Compound; Symmetry; Case; Functional; Net magnetic moment [μB/atom]
NaFeO6I; P312; (11-20) surface, 10.0 Å film; r²SCAN; 0.4
NpPd2Ge2; I4/mmm; (100) surface, 4.1 Å film; PBEsol; 0.8